Holes in GeP2Se6 (R3) was studied in r2SCAN + spin-orbit coupling (remark: The undoped crystal's own electrons and holes change the coefficient by 10 μV/K or more up to 10¹⁸ per cm³ at 600 K and up to 10²⁰ at 900 K, and the second set's often at heavier doping and lower temperature too. Those values, of which some even have their sign reversed, hang on the gap, and on giving electrons and holes the same relaxation time. r2SCAN usually makes a gap too narrow. HSE06 gives these bands a gap of 1.01 eV), where its Seebeck coefficient S at T = 600 K and doping concentration 1e+18 cm⁻³ equals 257 μV/K, its Seebeck coefficient S at T = 600 K and doping concentration 1e+19 cm⁻³ equals 564 μV/K, its Seebeck coefficient S at T = 600 K and doping concentration 1e+20 cm⁻³ equals 377 μV/K and its Seebeck coefficient S at T = 600 K and doping concentration 1e+21 cm⁻³ equals 191 μV/K. CB electrons in orthorhombic strontium tellurate (SrTeO4) (Pbcn, No. 60) was studied in r2SCAN + spin-orbit coupling, where its Seebeck coefficient S at T = 600 K and doping concentration 1e+18 cm⁻³ equals -511 μV/K, its Seebeck coefficient S at T = 600 K and doping concentration 1e+19 cm⁻³ equals -315 μV/K, its Seebeck coefficient S at T = 600 K and doping concentration 1e+20 cm⁻³ equals -138 μV/K and its Seebeck coefficient S at T = 600 K and doping concentration 1e+21 cm⁻³ equals -36 μV/K. CB electrons in trigonal BiAlTeO6 (P312, No. 149) was studied in HSE06 + spin-orbit coupling, where its Seebeck coefficient S at T = 600 K and doping concentration 1e+18 cm⁻³ equals -564 μV/K, its Seebeck coefficient S at T = 600 K and doping concentration 1e+19 cm⁻³ equals -368 μV/K, its Seebeck coefficient S at T = 600 K and doping concentration 1e+20 cm⁻³ equals -192 μV/K and its Seebeck coefficient S at T = 600 K and doping concentration 1e+21 cm⁻³ equals -72 μV/K. Hole carriers in 3R-tungsten(IV) selenide (R3m, No. 160) was studied in r2SCAN + spin-orbit coupling (remark: The undoped crystal's own electrons and holes change the coefficient by 10 μV/K or more up to 10¹⁸ per cm³ at 900 K, and the second set's often at heavier doping and lower temperature too. Those values hang on the gap, and on giving electrons and holes the same relaxation time. r2SCAN usually makes a gap too narrow. HSE06 gives these bands a gap of 1.36 eV), where its Seebeck coefficient S at T = 600 K and doping concentration 1e+18 cm⁻³ equals 598 μV/K, its Seebeck coefficient S at T = 600 K and doping concentration 1e+19 cm⁻³ equals 402 μV/K, its Seebeck coefficient S at T = 600 K and doping concentration 1e+20 cm⁻³ equals 221 μV/K and its Seebeck coefficient S at T = 600 K and doping concentration 1e+21 cm⁻³ equals 74 μV/K. Electrons in Cu6TaVS8 (P-4m2) was studied in HSE06 + spin-orbit coupling, where its Seebeck coefficient S at T = 600 K and doping concentration 1e+18 cm⁻³ equals -681 μV/K, its Seebeck coefficient S at T = 600 K and doping concentration 1e+19 cm⁻³ equals -484 μV/K, its Seebeck coefficient S at T = 600 K and doping concentration 1e+20 cm⁻³ equals -291 μV/K and its Seebeck coefficient S at T = 600 K and doping concentration 1e+21 cm⁻³ equals -128 μV/K. Within HSE06 + spin-orbit coupling, hole carriers in monoclinic Pb3GeO5 (P21, No. 4) is found to have a Seebeck coefficient S at T = 600 K and doping concentration 1e+18 cm⁻³ of 680 μV/K, a Seebeck coefficient S at T = 600 K and doping concentration 1e+19 cm⁻³ of 482 μV/K, a Seebeck coefficient S at T = 600 K and doping concentration 1e+20 cm⁻³ of 289 μV/K and a Seebeck coefficient S at T = 600 K and doping concentration 1e+21 cm⁻³ of 120 μV/K. Within HSE06 + spin-orbit coupling, CB electrons in monoclinic SnGe2O6 (C2/c, No. 15) is found to have a Seebeck coefficient S at T = 600 K and doping concentration 1e+18 cm⁻³ of -449 μV/K, a Seebeck coefficient S at T = 600 K and doping concentration 1e+19 cm⁻³ of -255 μV/K and a Seebeck coefficient S at T = 600 K and doping concentration 1e+20 cm⁻³ of -94 μV/K. Within r2SCAN + spin-orbit coupling, holes in Mg2Si (Fm-3m) (remark: The undoped crystal's own electrons and holes change the coefficient by 10 μV/K or more up to 10¹⁹ per cm³ at 600 K and up to 10¹⁹ at 900 K, and the second set's often at heavier doping and lower temperature too. Those values, of which some even have their sign reversed, hang on the gap, and on giving electrons and holes the same relaxation time. r2SCAN usually makes a gap too narrow. HSE06 gives these bands a gap of 0.55 eV) is found to have a Seebeck coefficient S at T = 600 K and doping concentration 1e+18 cm⁻³ of 177 μV/K, a Seebeck coefficient S at T = 600 K and doping concentration 1e+19 cm⁻³ of 431 μV/K, a Seebeck coefficient S at T = 600 K and doping concentration 1e+20 cm⁻³ of 256 μV/K and a Seebeck coefficient S at T = 600 K and doping concentration 1e+21 cm⁻³ of 91 μV/K. CB electrons in monoclinic Bi2ScAlO6 (P21/c, No. 14) was studied in HSE06 + spin-orbit coupling, where its Seebeck coefficient S at T = 600 K and doping concentration 1e+18 cm⁻³ equals -703 μV/K, its Seebeck coefficient S at T = 600 K and doping concentration 1e+19 cm⁻³ equals -506 μV/K, its Seebeck coefficient S at T = 600 K and doping concentration 1e+20 cm⁻³ equals -317 μV/K and its Seebeck coefficient S at T = 600 K and doping concentration 1e+21 cm⁻³ equals -158 μV/K. Hole carriers in triclinic C6H12Li2O12S2 (P-1, No. 2) was studied in HSE06 + spin-orbit coupling (remark: The holes are so heavy that they may hop rather than move in bands, which the calculation assumes), where its Seebeck coefficient S at T = 600 K and doping concentration 1e+18 cm⁻³ equals 760 μV/K, its Seebeck coefficient S at T = 600 K and doping concentration 1e+19 cm⁻³ equals 561 μV/K, its Seebeck coefficient S at T = 600 K and doping concentration 1e+20 cm⁻³ equals 362 μV/K and its Seebeck coefficient S at T = 600 K and doping concentration 1e+21 cm⁻³ equals 151 μV/K. Within r2SCAN + spin-orbit coupling, hole carriers in orthorhombic CuAsS2 (Pnma, No. 62) (remark: The undoped crystal's own electrons and holes change the coefficient by 10 μV/K or more up to 10¹⁹ per cm³ at 600 K and up to 10²⁰ at 900 K, and the second set's often at heavier doping and lower temperature too. Those values, of which some even have their sign reversed, hang on the gap, and on giving electrons and holes the same relaxation time. r2SCAN usually makes a gap too narrow. HSE06 gives these bands a gap of 1.15 eV) is found to have a Seebeck coefficient S at T = 600 K and doping concentration 1e+18 cm⁻³ of -157 μV/K, a Seebeck coefficient S at T = 600 K and doping concentration 1e+19 cm⁻³ of 340 μV/K, a Seebeck coefficient S at T = 600 K and doping concentration 1e+20 cm⁻³ of 255 μV/K and a Seebeck coefficient S at T = 600 K and doping concentration 1e+21 cm⁻³ of 131 μV/K. CB electrons in rhombohedral CaGa2As2 (R-3m, No. 166) was studied in HSE06 + spin-orbit coupling, where its Seebeck coefficient S at T = 600 K and doping concentration 1e+18 cm⁻³ equals -376 μV/K, its Seebeck coefficient S at T = 600 K and doping concentration 1e+19 cm⁻³ equals -316 μV/K, its Seebeck coefficient S at T = 600 K and doping concentration 1e+20 cm⁻³ equals -157 μV/K and its Seebeck coefficient S at T = 600 K and doping concentration 1e+21 cm⁻³ equals -74 μV/K. Within HSE06 + spin-orbit coupling, CB electrons in trigonal Au7P10I (P-31m, No. 162) is found to have a Seebeck coefficient S at T = 600 K and doping concentration 1e+18 cm⁻³ of -475 μV/K, a Seebeck coefficient S at T = 600 K and doping concentration 1e+19 cm⁻³ of -279 μV/K and a Seebeck coefficient S at T = 600 K and doping concentration 1e+20 cm⁻³ of -105 μV/K. Hole carriers in trigonal ordered Ba0.5Ca0.5AgP (P-3m1, No. 164) was studied in HSE06 + spin-orbit coupling, where its Seebeck coefficient S at T = 600 K and doping concentration 1e+18 cm⁻³ equals 447 μV/K, its Seebeck coefficient S at T = 600 K and doping concentration 1e+19 cm⁻³ equals 276 μV/K and its Seebeck coefficient S at T = 600 K and doping concentration 1e+20 cm⁻³ equals 112 μV/K. Hole carriers in orthorhombic ordered Mg0.5Zn0.5O (Pmc21, No. 26) was studied in HSE06 + spin-orbit coupling, where its Seebeck coefficient S at T = 600 K and doping concentration 1e+18 cm⁻³ equals 806 μV/K, its Seebeck coefficient S at T = 600 K and doping concentration 1e+19 cm⁻³ equals 608 μV/K, its Seebeck coefficient S at T = 600 K and doping concentration 1e+20 cm⁻³ equals 410 μV/K and its Seebeck coefficient S at T = 600 K and doping concentration 1e+21 cm⁻³ equals 218 μV/K. Hole carriers in tetragonal BaSr2CaSb2O (I4mm, No. 107) was studied in r2SCAN + spin-orbit coupling (remark: The undoped crystal's own electrons and holes change the coefficient by 10 μV/K or more up to 10¹⁸ per cm³ at 900 K, and the second set's often at heavier doping and lower temperature too. Those values hang on the gap, and on giving electrons and holes the same relaxation time. r2SCAN usually makes a gap too narrow. HSE06 gives these bands a gap of 1.27 eV), where its Seebeck coefficient S at T = 600 K and doping concentration 1e+18 cm⁻³ equals 518 μV/K, its Seebeck coefficient S at T = 600 K and doping concentration 1e+19 cm⁻³ equals 321 μV/K, its Seebeck coefficient S at T = 600 K and doping concentration 1e+20 cm⁻³ equals 142 μV/K and its Seebeck coefficient S at T = 600 K and doping concentration 1e+21 cm⁻³ equals 49 μV/K. CB electrons in rhombohedral PbSnTe2 (R3m, No. 160) was studied in r2SCAN + spin-orbit coupling (remark: The undoped crystal's own electrons and holes change the coefficient by 10 μV/K or more up to 10¹⁹ per cm³ at 300 K, up to 10²⁰ at 600 K and up to 10²⁰ at 900 K, and the second set's often at heavier doping and lower temperature too. Those values hang on the gap, and on giving electrons and holes the same relaxation time. r2SCAN usually makes a gap too narrow. HSE06 gives these bands a gap of 0.16 eV), where its Seebeck coefficient S at T = 600 K and doping concentration 1e+18 cm⁻³ equals -43 μV/K, its Seebeck coefficient S at T = 600 K and doping concentration 1e+19 cm⁻³ equals -80 μV/K, its Seebeck coefficient S at T = 600 K and doping concentration 1e+20 cm⁻³ equals -160 μV/K and its Seebeck coefficient S at T = 600 K and doping concentration 1e+21 cm⁻³ equals -58 μV/K. Within r2SCAN + spin-orbit coupling, CB electrons in orthorhombic dithorium oxide phosphate (Th2O(PO4)2) (Cmce, No. 64) (remark: The electrons are so heavy that they may hop rather than move in bands, which the calculation assumes) is found to have a Seebeck coefficient S at T = 600 K and doping concentration 1e+18 cm⁻³ of -814 μV/K, a Seebeck coefficient S at T = 600 K and doping concentration 1e+19 cm⁻³ of -616 μV/K, a Seebeck coefficient S at T = 600 K and doping concentration 1e+20 cm⁻³ of -418 μV/K and a Seebeck coefficient S at T = 600 K and doping concentration 1e+21 cm⁻³ of -226 μV/K. Hole carriers in monoclinic ZrTi2Ni2Pd2As4 (Pm, No. 6) was studied in HSE06 + spin-orbit coupling, where its Seebeck coefficient S at T = 600 K and doping concentration 1e+18 cm⁻³ equals -1 μV/K, its Seebeck coefficient S at T = 600 K and doping concentration 1e+19 cm⁻³ equals 0 μV/K, its Seebeck coefficient S at T = 600 K and doping concentration 1e+20 cm⁻³ equals 11 μV/K and its Seebeck coefficient S at T = 600 K and doping concentration 1e+21 cm⁻³ equals 46 μV/K. Hole carriers in monoclinic SrY2F8 (C2/m, No. 12) was studied in r2SCAN + spin-orbit coupling (remark: The holes are so heavy that they may hop rather than move in bands, which the calculation assumes), where its Seebeck coefficient S at T = 600 K and doping concentration 1e+18 cm⁻³ equals 816 μV/K, its Seebeck coefficient S at T = 600 K and doping concentration 1e+19 cm⁻³ equals 617 μV/K, its Seebeck coefficient S at T = 600 K and doping concentration 1e+20 cm⁻³ equals 419 μV/K and its Seebeck coefficient S at T = 600 K and doping concentration 1e+21 cm⁻³ equals 222 μV/K. Hole carriers in tetragonal indium(II) oxide (InO) (I4/mmm, No. 139) was studied in r2SCAN + spin-orbit coupling, where its Seebeck coefficient S at T = 600 K and doping concentration 1e+18 cm⁻³ equals 608 μV/K, its Seebeck coefficient S at T = 600 K and doping concentration 1e+19 cm⁻³ equals 410 μV/K, its Seebeck coefficient S at T = 600 K and doping concentration 1e+20 cm⁻³ equals 218 μV/K and its Seebeck coefficient S at T = 600 K and doping concentration 1e+21 cm⁻³ equals 67 μV/K. CB electrons in monoclinic IrBiAs (P21/c, No. 14) was studied in HSE06 + spin-orbit coupling, where its Seebeck coefficient S at T = 600 K and doping concentration 1e+18 cm⁻³ equals -55 μV/K, its Seebeck coefficient S at T = 600 K and doping concentration 1e+19 cm⁻³ equals -291 μV/K, its Seebeck coefficient S at T = 600 K and doping concentration 1e+20 cm⁻³ equals -144 μV/K and its Seebeck coefficient S at T = 600 K and doping concentration 1e+21 cm⁻³ equals -68 μV/K. Within r2SCAN + spin-orbit coupling, CB electrons in monoclinic Ba2SnTe2S2 (P21/m, No. 11) (remark: The undoped crystal's own electrons and holes change the coefficient by 10 μV/K or more up to 10¹⁸ per cm³ at 900 K, and the second set's often at heavier doping and lower temperature too. Those values hang on the gap, and on giving electrons and holes the same relaxation time. r2SCAN usually makes a gap too narrow. HSE06 gives these bands a gap of 1.30 eV) is found to have a Seebeck coefficient S at T = 600 K and doping concentration 1e+18 cm⁻³ of -522 μV/K, a Seebeck coefficient S at T = 600 K and doping concentration 1e+19 cm⁻³ of -326 μV/K, a Seebeck coefficient S at T = 600 K and doping concentration 1e+20 cm⁻³ of -153 μV/K and a Seebeck coefficient S at T = 600 K and doping concentration 1e+21 cm⁻³ of -63 μV/K. Hole carriers in orthorhombic PrRhC2 (Amm2, No. 38) was studied in r2SCAN + spin-orbit coupling (remark: The undoped crystal's own electrons and holes change the coefficient by 10 μV/K or more up to 10²¹ per cm³ at 300 K, up to 10²¹ at 600 K and up to 10²¹ at 900 K, and the second set's often at heavier doping and lower temperature too. Those values, of which some even have their sign reversed, hang on the overlap, and on giving electrons and holes the same relaxation time. r2SCAN can close a real gap), where its Seebeck coefficient S at T = 600 K and doping concentration 1e+18 cm⁻³ equals -14 μV/K, its Seebeck coefficient S at T = 600 K and doping concentration 1e+19 cm⁻³ equals -14 μV/K, its Seebeck coefficient S at T = 600 K and doping concentration 1e+20 cm⁻³ equals -13 μV/K and its Seebeck coefficient S at T = 600 K and doping concentration 1e+21 cm⁻³ equals -10 μV/K. Hole carriers in tetragonal potassium azide was studied in HSE06 + spin-orbit coupling, where its Seebeck coefficient S at T = 600 K and doping concentration 1e+18 cm⁻³ equals 714 μV/K, its Seebeck coefficient S at T = 600 K and doping concentration 1e+19 cm⁻³ equals 516 μV/K, its Seebeck coefficient S at T = 600 K and doping concentration 1e+20 cm⁻³ equals 321 μV/K and its Seebeck coefficient S at T = 600 K and doping concentration 1e+21 cm⁻³ equals 148 μV/K. Within HSE06 + spin-orbit coupling, CB electrons in hexagonal SrGaSn (P63/mmc, No. 194) is found to have a Seebeck coefficient S at T = 600 K and doping concentration 1e+18 cm⁻³ of -15 μV/K, a Seebeck coefficient S at T = 600 K and doping concentration 1e+19 cm⁻³ of -16 μV/K, a Seebeck coefficient S at T = 600 K and doping concentration 1e+20 cm⁻³ of -17 μV/K and a Seebeck coefficient S at T = 600 K and doping concentration 1e+21 cm⁻³ of -28 μV/K. Within HSE06 + spin-orbit coupling, CB electrons in triclinic LiC5H3O2N4·2H2O (P1, No. 1) is found to have a Seebeck coefficient S at T = 600 K and doping concentration 1e+18 cm⁻³ of -693 μV/K, a Seebeck coefficient S at T = 600 K and doping concentration 1e+19 cm⁻³ of -495 μV/K, a Seebeck coefficient S at T = 600 K and doping concentration 1e+20 cm⁻³ of -297 μV/K and a Seebeck coefficient S at T = 600 K and doping concentration 1e+21 cm⁻³ of -111 μV/K. Hole carriers in orthorhombic Au2SnS3 (Cmc21, No. 36) was studied in HSE06 + spin-orbit coupling, where its Seebeck coefficient S at T = 600 K and doping concentration 1e+18 cm⁻³ equals 564 μV/K, its Seebeck coefficient S at T = 600 K and doping concentration 1e+19 cm⁻³ equals 367 μV/K, its Seebeck coefficient S at T = 600 K and doping concentration 1e+20 cm⁻³ equals 183 μV/K and its Seebeck coefficient S at T = 600 K and doping concentration 1e+21 cm⁻³ equals 61 μV/K. CB electrons in monoclinic Mg2Si5N8 (Cc, No. 9) was studied in r2SCAN + spin-orbit coupling, where its Seebeck coefficient S at T = 600 K and doping concentration 1e+18 cm⁻³ equals -476 μV/K, its Seebeck coefficient S at T = 600 K and doping concentration 1e+19 cm⁻³ equals -282 μV/K and its Seebeck coefficient S at T = 600 K and doping concentration 1e+20 cm⁻³ equals -113 μV/K. Hole carriers in trigonal Mg3Ta6O11 (P-3m1, No. 164) was studied in HSE06 + spin-orbit coupling, where its Seebeck coefficient S at T = 600 K and doping concentration 1e+18 cm⁻³ equals 655 μV/K, its Seebeck coefficient S at T = 600 K and doping concentration 1e+19 cm⁻³ equals 457 μV/K, its Seebeck coefficient S at T = 600 K and doping concentration 1e+20 cm⁻³ equals 264 μV/K and its Seebeck coefficient S at T = 600 K and doping concentration 1e+21 cm⁻³ equals 102 μV/K. Within r2SCAN + spin-orbit coupling, hole carriers in tetragonal silicon(IV) selenide (SiSe2) (I4/mcm, No. 140) is found to have a Seebeck coefficient S at T = 600 K and doping concentration 1e+18 cm⁻³ of 648 μV/K, a Seebeck coefficient S at T = 600 K and doping concentration 1e+19 cm⁻³ of 450 μV/K, a Seebeck coefficient S at T = 600 K and doping concentration 1e+20 cm⁻³ of 258 μV/K and a Seebeck coefficient S at T = 600 K and doping concentration 1e+21 cm⁻³ of 104 μV/K. Hole carriers in tetragonal Sr8Sb4OF2 (I4/mmm, No. 139) was studied in r2SCAN + spin-orbit coupling, where its Seebeck coefficient S at T = 600 K and doping concentration 1e+18 cm⁻³ equals 515 μV/K, its Seebeck coefficient S at T = 600 K and doping concentration 1e+19 cm⁻³ equals 319 μV/K, its Seebeck coefficient S at T = 600 K and doping concentration 1e+20 cm⁻³ equals 146 μV/K and its Seebeck coefficient S at T = 600 K and doping concentration 1e+21 cm⁻³ equals 65 μV/K.